| Crystal | Space group | Functional | Shear elastic modulus [GPa] | E [GPa] |
|---|---|---|---|---|
| NiBeSi | F-43m | DFT-r2SCAN | 40 | 111 |